Simulation summary

At the r2SCAN+rVV10 with HSE06 band edges level, Cl_Te in orthorhombic Cl1 Ga1 Te1 [Pnnm, orthorhombic] (in the growth regime where the defect forms most readily) shows a formation energy with Fermi level in mid gap of 1.42 eV.